Computed values

Q: What does r²SCAN give for HfPd<sub>5</sub>P (P4/mmm)?
A: The unscreened plasma energy of free electrons is 2.90 eV, the sunlight absorbed by an opaque piece is 46 %, the daylight through a 10 nm film is 15 %, the width of hyperbolic range is 0.00 eV and the mean interband ε2 from 800 to 2500 nm is 25.

Task: estimate the r²SCAN result for IrInSn (F-43m).
Answer: theoretical band gap with spin-orbit coupling 0.00 eV

Q: What does r²SCAN give for Pt<sub>6</sub>AuB<sub>3</sub> (P1)?
A: The interband ε2 (0.5 eV) is 108, the interband ε2 (0.75 eV) is 59, the interband ε2 (1 eV) is 41, the interband ε2 (1.25 eV) is 31, the interband ε2 (1.5 eV) is 25 and the interband ε2 (2 eV) is 20.

Task: estimate the r²SCAN result for La<sub>2</sub>RhIrAs<sub>2</sub>O<sub>2</sub> (P-4m2).
Answer: elastic constant (C11) 197 GPa, elastic constant (C12) 65.5 GPa, elastic constant (C13) 80.1 GPa, elastic constant (C33) 121 GPa, elastic constant (C44) 50.4 GPa and elastic constant (C66) 75.6 GPa

Task: estimate the r2SCAN+rVV10 shifted to the HSE06 gap result for C<sub>8</sub>H<sub>10</sub>Cl<sub>2</sub>MnN<sub>4</sub>O<sub>2</sub> (C2/c).
Answer: refractive index at 589 nm (at 24° from a) 1.76, refractive index at 589 nm (along b) 1.76 and refractive index at 589 nm (at 57° from c) 1.91

Q: What does r²SCAN give for monoclinic PrSc<sub>3</sub>(BO<sub>3</sub>)<sub>4</sub>?
A: The elastic constant (C46) is 11.8 GPa.

Q: What does r²SCAN give for VFeNiAl (F-43m)?
A: The states at the Fermi level per eV per atom of its element (V 3d) is 0.41, the states at the Fermi level per eV per atom of its element (Fe 3d) is 0.15, the states at the Fermi level per eV per atom of its element (Ni 3d) is 0.12 and the states at the Fermi level per eV per atom of its element (Al 3p) is 0.056.

Q: What does r²SCAN give for Pd<sub>8</sub>SiTe<sub>2</sub> (C2/m)?
A: The permittivity at 633 nm (ε1) is -3.4 and the permittivity at 633 nm (ε2) is 18.